We ran r²SCAN+rVV10 on the ligand transfer F* + SnCl4 → Cl* + SnFCl3, which hands Cl to a top Si atom (originally bonded to 3 O and 1 F) on a-SiO2 surface, F surface density 4.1 nm⁻² (1.45 nm² cell) (remark: one patch of a glass that a learned potential made; the surface is metastable, as it has a lower form) and found that its d(Cl–Si) of the new bond in the product is 2.01 angstrom.